Simulation summary

According to GGA-PBEsol, titanium monophosphide (TiP) [P63/mmc] has a total magnetic moment per atom of 0.1 Bohr magnetons per atom. At the GGA-PBE level, KLaV2O6 [P4/mmm] shows a total magnetic moment per atom of 0.2 Bohr magnetons per atom. According to rev-vdW-DF2+U, cubic potassium manganese trifluoride (magnetic moments reversed on every other (001) plane) has a total magnetic moment per atom of 0.0 Bohr magnetons per atom. According to revTPSS, Nb3VO8 [Cmmm] has a total magnetic moment per atom of 0.3 Bohr magnetons per atom. In experiments on unstrained Mn0.5Cr0.5O2 (alloy, orthorhombically distorted rutile, CaCl2 type, Pnnm), the saturation moment per atom is 0.107 μB. At the GGA-PBE level, CrMnO4 [Cmmm] (under uniaxial strain of -1.5% in the [100] direction) shows a total magnetic moment per atom of 0.2 Bohr magnetons per atom. According to r2SCAN+rVV10, L10 MnGa has a total magnetic moment per atom of 1.4 Bohr magnetons per atom. At the r²SCAN level, manganese gallium nitride (Mn3GaN) [Pm-3m] shows a total magnetic moment per atom of 1.7 Bohr magnetons per atom. According to r²SCAN, RbFe2F7 [Cmmm] has a total magnetic moment per atom of 0.0 Bohr magnetons per atom. According to GGA-PBEsol, Cr2SeTe [Pmn21] has a total magnetic moment per atom of 0.0 Bohr magnetons per atom. According to GGA-PBEsol, CoAgNi [P3m1] (remark: doubtful) has a total magnetic moment per atom of 0.0 Bohr magnetons per atom. At the GGA-PBE level, NbTi3O8 [C2/m] shows a total magnetic moment per atom of 0.0 Bohr magnetons per atom. At the GGA-PBE level, CrMnCl6 [R3] shows a total magnetic moment per atom of 0.1 Bohr magnetons per atom. At the r²SCAN level, MnAu [Pm-3m] (under uniaxial strain of +0.5% in the [001] direction) shows a total magnetic moment per atom of 0.0 Bohr magnetons per atom. According to r²SCAN, MnTaN2 [P-6m2] (remark: not the ground state) has a total magnetic moment per atom of 1.0 Bohr magnetons per atom. According to GGA-PBEsol, Fe5Co3Ni2 [Cmmm] (+2% biaxial strain in the (001) plane) has a total magnetic moment per atom of 1.9 Bohr magnetons per atom. According to GGA-PBE, CaPbRu2O6 [Imm2] has a total magnetic moment per atom of 0.3 Bohr magnetons per atom.